LiSbS2 (#62), at 3 GPa / evGW@r2SCAN / computed smallest direct gap 2.908 eV / median energy of the optical transitions 5.563 eV
C2H6Zn (#14), at 1 GPa / DD-r2SCANH / computed smallest direct gap 7.284 eV
C5H8NO3PS (#14) / DD-RSH-CAM / computed smallest direct gap 5.809 eV
HfS2Br2 (#12), under biaxial strain of +4.5% in the (001) plane / GLLB-SC / computed smallest direct gap 2.738 eV